Simulation summary

PBEsol gives tetragonal B2Al3As5 in I-4m2, #119 a computed band-gap energy of 0.42 eV.
r²SCAN predicts that cubic IrPtAl2 in Fm-3m, #225 has an average DOS within approximately ±0.2 eV of the Fermi level of 0.568 states/eV per atom, a ⟨v_F⟩ of 5.349 10⁵ m/s, a ħω_p (directional average) of 6.532 eV and a mean ρ_0 × λ over crystal directions of 8.135 10⁻¹⁶ Ω m².
HSE06 predicts that monoclinic BaNbP2O8 in C2/m, #12 has a B_0 of 66 GPa.
PET-OMat-S (machine-learned potential) gives orthorhombic PdCd2Ga in Fmmm, #69 (on the lattice of PdAu2Ga) a frequency of the highest optical mode at Γ in the computed cell of 212.5 cm-1.